formula; space group; method; result
α-boron suboxide; -; PBEsol; magnetic moment per atom 0.00 μ_B/atom
KLaReTcO6; P-6m2; HSE06; atomic volume 12.8 Å^3/atom
tetragonal O5 Sn1 Zr2; P4/mmm, No. 123; r2SCAN+rVV10; atomic volume 16.4 Å^3/atom
hexagonal Cr1 Ru3; P6_3/mmc, No. 194; r²SCAN; "G 147 GPa; tensile modulus 366 GPa"